Simulation summary

At the r²SCAN level, trigonal Ba$_3$ZrAl$_2$O$_9$ [P-3m1, #164] shows an enthalpy of formation of -3.01 eV per atom.